Simulation summary

hybrid DFT (HSE06) gives an interfacial N dangling bond backed by three Ga, with F added, in SiO2 on the polar faces of GaN (1.1 Å inside GaN from interface 2, SiO2/GaN on the (000-1) N face) (remark: one site in one model; the passivant doesn't stay bonded at the defect; the defect moves or rebonds away from this site) a net spin polarization N↑ − N↓ in charge state -2 of 0.00 Bohr magnetons, a shortest bond length of the F atom, to Si, charge state -2 of 1.766 angstrom and a q_IAO(F), charge state -2 of -0.53 e. hybrid DFT (HSE06) gives a Si vacancy near the interface of Si2N2O on Si(001) (2.3 Å into the Si from interface 1, at a site bonded to 4 Si) (remark: one site in one model) a net spin polarization N↑ − N↓ in charge state +2 of 0.00 Bohr magnetons and a shortest Si-Si distance across the vacancy in charge state +2 of 2.47 angstrom. hybrid DFT (HSE06) predicts that substitutional Ga on the Si site near the interface of Si3N4 on the polar faces of Al0.25Ga0.75N (5.6 Å into amorphous Si3N4 from interface 1 (metal-polar Al0.25Ga0.75N(0001)/Si3N4), site bonded to 4 N) (remark: one site in one model) has a net spin polarization N↑ − N↓ in charge state +1 of 0.00 Bohr magnetons, a shortest bond length of the Ga atom, to N, charge state +1 of 1.823 angstrom and a q_IAO(Ga), charge state +1 of 0.86 e. hybrid DFT (HSE06) gives a carbon vacancy close to the interface between a SiO2 overlayer and 4H-SiC(1-100) (4H-SiC side of interface 2, 0.2 Å deep, O_1Si_3 site) (remark: one site in one model; the defect moves or rebonds away from this site) a net spin polarization N↑ − N↓ in charge state 0 of 0.00 Bohr magnetons and a shortest interatomic distance across the vacant site, O-Si, for charge state q = 0 of 1.74 angstrom. hybrid DFT (HSE06) predicts that an N vacancy with added O near the interface of SiO2 on the polar faces of Al0.25Ga0.75N (1.3 Å into the Al0.25Ga0.75N from interface 1, the metal face, (0001), of Al0.25Ga0.75N against SiO2) (remark: one site in one model) has a net spin polarization N↑ − N↓ in charge state +1 of 0.00 Bohr magnetons, a shortest bond length of the O atom, to Al, charge state +1 of 1.908 angstrom and a q_IAO(O), charge state +1 of -0.75 e. hybrid DFT (HSE06) predicts that V_Si near the Si3N4/Si(001) interface (3.8 Å into the Si from interface 1, at a site bonded to 4 Si) (remark: one site in one model; the defect moves or rebonds away from this site; the carrier is trapped on other atoms nearby) has a net spin polarization N↑ − N↓ in charge state 0 of 2 Bohr magnetons, a shortest Si-Si distance across the vacancy in charge state 0 of 2.35 angstrom and a largest Hirshfeld atomic magnetic moment, on Si, in charge state 0 of 0.57 Bohr magnetons. hybrid DFT (HSE06) predicts that interstitial O atom in the vicinity of the a-HfO2/a-In2O3 interface (interface 2, depth 2.3 Å into a-In2O3, CN(In) = 1 and CN(O) = 1 for charge +2, CN(In) = 3 for charge -2) (remark: one site in one model) has a net spin polarization N↑ − N↓ in charge state +2 of 2 Bohr magnetons, a shortest bond distance from the O atom, to a neighboring O, charge state +2 of 1.299 angstrom, a q_IAO(O), charge state +2 of -0.21 e and a largest Hirshfeld atomic magnetic moment, on O, in charge state +2 of 0.79 Bohr magnetons. hybrid DFT (HSE06) predicts that V_O–H complex near the a-Al2O3/a-SiO2 interface (2.1 angstroms inside the Al2O3 (amorphous) from interface 1) (remark: one site in one model) has a net spin polarization N↑ − N↓ in charge state 0 of 1 Bohr magnetons, a shortest bond length of the H atom, to Al, charge state 0 of 1.720 angstrom, a q_IAO(H), charge state 0 of -0.25 e and a largest Hirshfeld atomic magnetic moment, on Al, in charge state 0 of 0.40 Bohr magnetons. HSE06+D3(BJ) gives a near-interface V_W in a-HfO2/1L WS2 (3.1 Å into monolayer WS2 from interface 2, site bonded to 6 S) (remark: one site in one model; the carrier is trapped on other atoms nearby) a net spin polarization N↑ − N↓ in charge state -2 of 2 Bohr magnetons, a shortest S-S distance across the vacancy in charge state -2 of 3.06 angstrom and a largest Hirshfeld atomic magnetic moment, on W, in charge state -2 of 0.28 Bohr magnetons. hybrid DFT (HSE06) predicts that an O-vacancy defect near the SiO2/Si0.5Ge0.5(001) interface, Si0.5Ge0.5 strain-free (at a depth of 0.0 Å in amorphous SiO2 from interface 1, 2-fold coordinated by Si) (remark: one site in one model) has a net spin polarization N↑ − N↓ in charge state -1 of 1 Bohr magnetons, a shortest Si-Si distance across the vacancy in charge state -1 of 3.93 angstrom and a largest Hirshfeld atomic magnetic moment, on Si, in charge state -1 of 0.53 Bohr magnetons. hybrid DFT (HSE06) predicts that an O vacancy near the interface of orthorhombic Hf0.5Zr0.5O2(100) on amorphous Al2O3 (depth 2.1 Å into o-Hf0.5Zr0.5O2 measured from interface 1, 2 Hf + 1 Zr coordination) (remark: one site in one model) has a net spin polarization N↑ − N↓ in charge state +2 of 0.00 Bohr magnetons and a shortest interatomic distance across the vacant site, Zr-Hf, for charge state q = +2 of 3.83 angstrom. hybrid DFT (HSE06) predicts that Ti_Ga near the a-HfO2/a-InGa3Zn2O8 interface (at a depth of 0.5 Å in amorphous InGa3Zn2O8 from interface 2, 4-fold coordinated by O) (remark: one site in one model) has a net spin polarization N↑ − N↓ in charge state 0 of 1 Bohr magnetons, a shortest bond length of the Ti atom, to O, charge state 0 of 1.864 angstrom, a q_IAO(Ti), charge state 0 of 1.42 e and a largest Hirshfeld atomic magnetic moment, on Ti, in charge state 0 of 0.87 Bohr magnetons. hybrid DFT (HSE06) predicts that interstitial O near the interface of ZrO2/SiO2 on Si(001) (in amorphous SiO2, 0.9 Å from interface 1 (SiO2 on the top Si(001) surface), bonded to 2 Si for q = +1 and 2 Si for q = -2) (remark: one site in one model; its rebonding leaves an atom further out short of a bond; the defect moves or rebonds away from this site) has a net spin polarization N↑ − N↓ in charge state -1 of 1 Bohr magnetons, a shortest bond length of the O atom, to Si, charge state -1 of 1.613 angstrom, a q_IAO(O), charge state -1 of -0.92 e and a largest Hirshfeld atomic magnetic moment, on Si, in charge state -1 of 0.42 Bohr magnetons. hybrid DFT (HSE06) gives Ge on Ga's site with added H near the interface of Al2O3 on GaN(0001) (3.5 Å inside GaN from interface 1, Al2O3/GaN on the (0001) Ga face) (remark: one site in one model) a net spin polarization N↑ − N↓ in charge state +1 of 1 Bohr magnetons and a largest Hirshfeld atomic magnetic moment, on Ge, in charge state +1 of 0.35 Bohr magnetons. hybrid DFT (HSE06) gives the oxygen vacancy near the interface between HfO2 and In-terminated InP(001) (3.3 Å into the amorphous HfO2 from interface 1, the upper cation-terminated (001) face of InP against HfO2, at a site bonded to 4 Hf) (remark: one site in one model) a net spin polarization N↑ − N↓ in charge state 0 of 0.00 Bohr magnetons and a shortest Hf-Hf distance across the vacancy in charge state 0 of 3.13 angstrom. hybrid DFT (HSE06) gives (V_As + H) near the interface of cation-terminated In0.5Ga0.5As(001) with overlying Al2O3 (2.0 Å into the In0.5Ga0.5As from interface 1, its upper cation-terminated (001) face against Al2O3) (remark: one site in one model; the passivant doesn't stay bonded at the defect; its depth differs with its charge) a net spin polarization N↑ − N↓ in charge state +1 of 1 Bohr magnetons, a shortest bond length of the H atom, to O, charge state +1 of 0.988 angstrom, a q_IAO(H), charge state +1 of 0.36 e and a largest Hirshfeld atomic magnetic moment, on In, in charge state +1 of 0.27 Bohr magnetons. hybrid DFT (HSE06) gives the H-decorated V_O near the interface between the (100) face of orthorhombic Hf0.5Zr0.5O2 and amorphous SiO2 (5.7 angstroms inside the SiO2 (amorphous) from interface 1) (remark: one site in one model; the passivant doesn't stay bonded at the defect; its depth differs with its charge) a net spin polarization N↑ − N↓ in charge state +2 of 1 Bohr magnetons, a shortest bond length of the H atom, to O, charge state +2 of 0.959 angstrom, a q_IAO(H), charge state +2 of 0.44 e and a largest Hirshfeld atomic magnetic moment, on Si, in charge state +2 of 0.67 Bohr magnetons. hybrid DFT (HSE06) gives V_O–N complex near the a-ZrO2/a-SiO2 interface (0.3 angstroms inside the ZrO2 (amorphous) from interface 1) (remark: one site in one model; the defect moves or rebonds away from this site) a net spin polarization N↑ − N↓ in charge state +3 of 0.00 Bohr magnetons, a shortest bond length of the N atom, to O, charge state +3 of 1.347 angstrom and a q_IAO(N), charge state +3 of -0.15 e. hybrid DFT (HSE06) gives a P vacancy near the Al2O3/InP(001) (In-terminated) interface (4.9 Å into the InP from interface 2, the lower cation-terminated (001) face of InP against Al2O3, at a site bonded to 4 In) (remark: one site in one model) a net spin polarization N↑ − N↓ in charge state 0 of 1 Bohr magnetons, a shortest In-In distance across the vacancy in charge state 0 of 3.29 angstrom and a largest Hirshfeld atomic magnetic moment, on In, in charge state 0 of 0.21 Bohr magnetons. hybrid DFT (HSE06) predicts that B on Si's site with added H near the interface of pseudomorphic Si0.75Ge0.25 on Si(001) (0.7 Å deep in Si0.75Ge0.25, measured from interface 1) (remark: one site in one model; the passivant doesn't stay bonded at the defect) has a net spin polarization N↑ − N↓ in charge state -1 of 1 Bohr magnetons and a largest Hirshfeld atomic magnetic moment, on H, in charge state -1 of 0.16 Bohr magnetons. rev-vdW-DF2 on r²SCAN+rVV10 geometries gives one F atom on free-standing monolayer h-BN with a 21.8° tilt boundary of pentagons and heptagons, with N-N bonds (the relaxed defect's two sides differ, and one is called the upper, where it lands from above) a total magnetic moment of 1 Bohr magnetons. hybrid DFT (HSE06) predicts that an O-vacancy–N complex near the interface of non-crystalline Al2O3 on ZnO(11-20) (0.5 angstroms inside the Al2O3 (amorphous) from interface 1) (remark: one site in one model; the defect moves or rebonds away from this site) has a net spin polarization N↑ − N↓ in charge state +4 of 1 Bohr magnetons, a shortest bond length of the N atom, to O, charge state +4 of 1.283 angstrom, a q_IAO(N), charge state +4 of 0.10 e and a largest Hirshfeld atomic magnetic moment, on N, in charge state +4 of 0.51 Bohr magnetons. hybrid DFT (HSE06) gives an O vacancy near the interface of orthorhombic HfO2(100) on amorphous SiO2 (3.0 Å into orthorhombic HfO2 from interface 1, site bonded to 4 Hf) (remark: one site in one model) a net spin polarization N↑ − N↓ in charge state 0 of 0.00 Bohr magnetons and a shortest Hf-Hf distance across the vacancy in charge state 0 of 3.42 angstrom. hybrid DFT (HSE06) predicts that an O-vacancy–Cl complex near the SiO2/Si0.75Ge0.25(001) interface (Si0.75Ge0.25 strained to Si) (0.3 Å deep in Si0.75Ge0.25, measured from interface 1) (remark: one site in one model) has a net spin polarization N↑ − N↓ in charge state 0 of 1 Bohr magnetons, a shortest bond length of the Cl atom, to Si, charge state 0 of 2.077 angstrom, a q_IAO(Cl), charge state 0 of -0.23 e and a largest Hirshfeld atomic magnetic moment, on Si, in charge state 0 of 0.45 Bohr magnetons. hybrid DFT (HSE06) predicts that a regular Si atom (as a self-trapping site) near the interface of SiO2 on Si(001) (at a depth of 4.0 Å in amorphous SiO2 from interface 2, 4-fold coordinated by O) (remark: one site in one model) has a net spin polarization N↑ − N↓ in charge state 0 of 0.00 Bohr magnetons. hybrid DFT (HSE06) predicts that an O vacancy near the interface of amorphous HfO2 on amorphous Al2O3 (5.0 Å into the amorphous Al2O3 from interface 1, at a site bonded to 3 Al) (remark: one site in one model) has a net spin polarization N↑ − N↓ in charge state 0 of 0.00 Bohr magnetons and a shortest Al-Al distance across the vacancy in charge state 0 of 2.82 angstrom. hybrid DFT (HSE06) predicts that the H-decorated V_N near the interface between Si3N4 and the polar GaN surfaces (Si3N4/GaN interface #1 (Ga-polar, (0001)), 3.4 Å on the amorphous Si3N4 side) (remark: one site in one model; the passivant doesn't stay bonded at the defect; its depth differs with its charge) has a net spin polarization N↑ − N↓ in charge state +1 of 1 Bohr magnetons, a shortest bond length of the H atom, to N, charge state +1 of 1.024 angstrom, a q_IAO(H), charge state +1 of 0.31 e and a largest Hirshfeld atomic magnetic moment, on Si, in charge state +1 of 0.41 Bohr magnetons. hybrid DFT (HSE06) gives oxygen vacancy near the HfO2/Ge(001) interface (1.2 Å into the amorphous HfO2 from interface 1, the upper (001) face of Ge against HfO2, at a site bonded to 1 Ge + 1 Hf) (remark: one site in one model; the defect moves or rebonds away from this site) a net spin polarization N↑ − N↓ in charge state +2 of 0.00 Bohr magnetons and a shortest interatomic distance across the vacant site, Ge-Hf, for charge state q = +2 of 3.55 angstrom. hybrid DFT (HSE06) gives an N vacancy near the interface of SiO2 on Si3N4 (model 2) (at a depth of 2.2 Å in amorphous Si3N4 from interface 2, 3-fold coordinated by Si) (remark: one site in one model) a net spin polarization N↑ − N↓ in charge state -1 of 0.00 Bohr magnetons and a shortest Si-Si distance across the vacancy in charge state -1 of 2.39 angstrom. hybrid DFT (HSE06) predicts that a Si dangling bond (backed by two Si and one O) with B in place of the Si near the interface of HfO2/SiO2 on Si(001) (distance from interface 4 0.5 Å, within Si, underside (001) face adjoining SiO2) (remark: one site in one model) has a net spin polarization N↑ − N↓ in charge state 0 of 0.00 Bohr magnetons, a shortest bond length of the B atom, to O, charge state 0 of 1.341 angstrom and a q_IAO(B), charge state 0 of 0.04 e. hybrid DFT (HSE06) gives an O vacancy whose neighbors include 2 N in place of 2 O, near the interface of a-SiO2 on a-InGaZnO4 (0.3 angstroms inside the SiO2 (amorphous) from interface 1) (remark: one site in one model; involves a charge at which two N have bonded as N2 or its anion; the defect moves or rebonds away from this site) a net spin polarization N↑ − N↓ in charge state +4 of 0.00 Bohr magnetons. hybrid DFT (HSE06) predicts that Sb_Si close to the Si4O5N2–Si(001) interface (d = 1.2 Å from interface 2 into a-Si4O5N2, first shell 1 N / 3 O) (remark: one site in one model) has a net spin polarization N↑ − N↓ in charge state -1 of 0.00 Bohr magnetons, a shortest bond length of the Sb atom, to O, charge state -1 of 1.934 angstrom and a q_IAO(Sb), charge state -1 of 1.48 e.